LaBi₃Ge₃Se₉S₃ in #161 / r²SCAN / crystal density: 5.27 g cm⁻³ / formation energy ΔE_cp relative to the most competing phases: 163 meV/atom / cohesive energy (E_coh): 3.35 eV/atom
CsSi3As3 in Pmn21 / r2SCAN+rVV10 / crystal density: 3.87 g cm⁻³ / formation energy ΔE_cp relative to the most competing phases: 22 meV/atom / cohesive energy (E_coh): 3.81 eV/atom
magnesium cadmium zinc oxide (Mg₃₀CdZnO₃₂) in #123 / r²SCAN / crystal density: 3.90 g cm⁻³ / formation energy ΔE_cp relative to the most competing phases: 17 meV/atom / cohesive energy (E_coh): 5.12 eV/atom
Sc₂PS in #166 / GGA-PBEsol / crystal density: 3.60 g cm⁻³ / DOS at the Fermi level: 0.36 per eV per atom